## wurtzite-stannite Cu2CdSiSe4
DFT (r2SCAN) results
electric field gradient Vzz at Cu: 1.39 ×10²¹ V/m²
copper electric field gradient (EFG) asymmetry parameter: 0.85
modulus of the copper nuclear quadrupole coupling e²Qq/h: 7.37 MHz
maximum copper nuclear quadrupole resonance (NQR) frequency: 4.11 MHz
electric field gradient Vzz at Cd: 2.35 ×10²¹ V/m²
cadmium electric field gradient (EFG) asymmetry parameter: 0.26

## monoclinic As1 Be2 Cs2 P1 (space group Cm, no. 8)
r²SCAN+rVV10 results
electric field gradient Vzz at As: 4.11 ×10²¹ V/m²
arsenic electric field gradient (EFG) asymmetry parameter: 0.77
modulus of the arsenic nuclear quadrupole coupling e²Qq/h: 30.9 MHz
maximum arsenic nuclear quadrupole resonance (NQR) frequency: 16.9 MHz
electric field gradient Vzz at P: 1.96 ×10²¹ V/m²
phosphorus electric field gradient (EFG) asymmetry parameter: 0.45

## orthorhombic Co1 Y1 Zn1 (space group Pnma, no. 62)
DFT (r2SCAN) results
electric field gradient Vzz at Y: 2.72 ×10²¹ V/m²
yttrium electric field gradient (EFG) asymmetry parameter: 0.03
electric field gradient Vzz at Co: -1.09 ×10²¹ V/m²
cobalt electric field gradient (EFG) asymmetry parameter: 0.95
modulus of the cobalt nuclear quadrupole coupling e²Qq/h: 11.1 MHz
maximum cobalt nuclear quadrupole resonance (NQR) frequency: 2.14 MHz

## rhombohedral Ag1 Cl6 Na2 Sn1 (space group R3, no. 146)
r²SCAN+rVV10 results
electric field gradient Vzz at Ag: -0.38 ×10²¹ V/m²
silver electric field gradient (EFG) asymmetry parameter: 0.00
electric field gradient Vzz at Sn: -0.20 ×10²¹ V/m²
tin electric field gradient (EFG) asymmetry parameter: 0.00

## Ti2ZnGe3 (space group Amm2)
DFT (r2SCAN) results
electric field gradient Vzz at Zn: 0.38 ×10²¹ V/m²
zinc electric field gradient (EFG) asymmetry parameter: 0.70
modulus of the zinc nuclear quadrupole coupling e²Qq/h: 1.11 MHz
maximum zinc nuclear quadrupole resonance (NQR) frequency: 0.308 MHz

## CsKEu2I6 (space group Amm2)
r²SCAN+rVV10 results
electric field gradient Vzz at Cs: 5.75 ×10²¹ V/m²
cesium electric field gradient (EFG) asymmetry parameter: 0.80
modulus of the cesium nuclear quadrupole coupling e²Qq/h: 0.477 MHz
maximum cesium nuclear quadrupole resonance (NQR) frequency: 0.095 MHz
electric field gradient Vzz at K: 0.85 ×10²¹ V/m²
potassium electric field gradient (EFG) asymmetry parameter: 0.05

## tetragonal Cu1 Na1 O1 (space group I4/mmm, no. 139)
DFT (r2SCAN) results
electric field gradient Vzz at Na: -1.51 ×10²¹ V/m²
sodium electric field gradient (EFG) asymmetry parameter: 0.71
modulus of the sodium nuclear quadrupole coupling e²Qq/h: 3.78 MHz
maximum sodium nuclear quadrupole resonance (NQR) frequency: 2.05 MHz
electric field gradient Vzz at Cu: -8.75 ×10²¹ V/m²
copper electric field gradient (EFG) asymmetry parameter: 0.11

## orthorhombic Cu3 Ga1 La2 (space group Fmmm, no. 69)
DFT (r2SCAN) results
electric field gradient Vzz at Ga: 3.87 ×10²¹ V/m²
gallium electric field gradient (EFG) asymmetry parameter: 0.37
modulus of the gallium nuclear quadrupole coupling e²Qq/h: 16.0 MHz
maximum gallium nuclear quadrupole resonance (NQR) frequency: 8.18 MHz

## monoclinic Ag6 In1 Sr2 Zn1 (space group C2/m, no. 12)
DFT (r2SCAN) results
electric field gradient Vzz at Sr: 1.46 ×10²¹ V/m²
strontium electric field gradient (EFG) asymmetry parameter: 1
modulus of the strontium nuclear quadrupole coupling e²Qq/h: 10.8 MHz
maximum strontium nuclear quadrupole resonance (NQR) frequency: 1.64 MHz
electric field gradient Vzz at Zn: -5.77 ×10²¹ V/m²
zinc electric field gradient (EFG) asymmetry parameter: 0.34

## Ca2FeTeO6 (space group P-1)
r²SCAN+U results
electric field gradient Vzz at Te: 5.52 ×10²¹ V/m²
tellurium electric field gradient (EFG) asymmetry parameter: 0.28

## orthorhombic Mg14 Sb1 Zn1 (space group Amm2, no. 38)
DFT (r2SCAN) results
electric field gradient Vzz at Zn: 3.31 ×10²¹ V/m²
zinc electric field gradient (EFG) asymmetry parameter: 0.24
modulus of the zinc nuclear quadrupole coupling e²Qq/h: 9.75 MHz
maximum zinc nuclear quadrupole resonance (NQR) frequency: 2.89 MHz
electric field gradient Vzz at Sb: 3.16 ×10²¹ V/m²
antimony electric field gradient (EFG) asymmetry parameter: 0.49

## monoclinic Ca1 Cs1 P1 S4 (space group P2_1/m, no. 11)
r²SCAN+rVV10 results
electric field gradient Vzz at Cs: 6.79 ×10²¹ V/m²
cesium electric field gradient (EFG) asymmetry parameter: 0.32
modulus of the cesium nuclear quadrupole coupling e²Qq/h: 0.563 MHz
maximum cesium nuclear quadrupole resonance (NQR) frequency: 0.119 MHz
electric field gradient Vzz at Ca: 1.63 ×10²¹ V/m²
calcium electric field gradient (EFG) asymmetry parameter: 0.86